Relaxed structures from a DFT study of CO2 adsorbed on bare hexagonal La2O3(0001)

They can include metastable forms and reference structures, such as a clean host or a free molecule. Learned potentials proposed many of the starting structures, and made any amorphous part.

A slab (CLa36O56), relaxed in r2SCAN+rVV10 with the first 45 atoms held:
93
Lattice="11.7859 0 0 -5.893 10.2069 0 0 0 27" pbc="T T F"
O 1.963 1.134 5
O 5.891 1.134 5
O 9.82 1.134 5
O -0.001 4.536 5
O 3.927 4.536 5
O 7.856 4.536 5
O -1.966 7.938 5
O 1.963 7.938 5
O 5.891 7.938 5
La -0.001 2.267 5.603
La 3.928 2.267 5.603
La 7.856 2.267 5.603
La -1.965 5.67 5.603
La 1.963 5.67 5.603
La 5.892 5.67 5.603
La -3.93 9.072 5.603
La -0.001 9.072 5.603
La 3.928 9.072 5.603
O 3.926 0 7.106
O 7.855 0 7.106
O 11.784 0 7.106
O 1.962 3.402 7.106
O 5.891 3.402 7.106
O 9.819 3.402 7.106
O -0.002 6.805 7.106
O 3.926 6.805 7.106
O 7.855 6.805 7.106
La 1.96 1.131 8.585
La 5.888 1.131 8.585
La 9.817 1.131 8.585
La -0.005 4.533 8.585
La 3.924 4.533 8.585
La 7.853 4.533 8.585
La -1.969 7.936 8.585
La 1.96 7.936 8.585
La 5.888 7.936 8.585
O -0.004 2.265 9.241
O 3.924 2.265 9.241
O 7.853 2.265 9.241
O -1.968 5.668 9.241
O 1.96 5.668 9.241
O 5.889 5.668 9.241
O -3.933 9.07 9.241
O -0.004 9.07 9.241
O 3.924 9.07 9.241
O 1.969 1.126 11.023
O 5.894 1.13 11.047
O 9.8 1.123 11.024
O 3.903 4.529 11.005
O -0.005 4.552 11.024
O -1.965 7.932 11.047
O 1.964 7.933 11.022
O 5.882 7.957 11.005
O 7.877 4.519 11.056
La -0.014 2.271 11.699
La 3.923 2.283 11.664
La 7.862 2.26 11.698
La -1.959 5.662 11.698
La 1.967 5.668 11.685
La 5.878 5.674 11.686
La -3.949 9.062 11.664
La 0.011 9.061 11.673
La 3.928 9.064 11.685
O 5.819 3.456 13.133
O 3.978 6.772 13.111
O 7.77 6.832 13.133
O 3.895 0.014 13.198
O 0.018 0.064 13.191
O -1.866 3.342 13.197
O 1.913 3.345 13.191
O 0.034 6.826 13.165
O 1.959 10.158 13.165
La 2.054 1.077 14.597
La 5.857 1.117 14.64
La 1.942 7.947 14.646
La -1.972 7.97 14.641
La 9.726 1.048 14.708
La 3.955 4.529 14.676
La 7.843 4.541 14.654
La 0.023 4.655 14.709
La 5.907 7.913 14.676
O 7.784 2.269 15.104
O -2.005 5.727 15.107
O 2.009 5.702 15.199
O 3.919 9.011 15.201
O 3.929 2.255 15.263
O 5.903 5.66 15.296
O -3.922 9.072 15.262
O -0.015 9.076 15.266
O 0.084 2.213 15.502
C -0.604 2.613 16.63
O 10.299 1.817 17.028
O -0.348 3.774 17.028
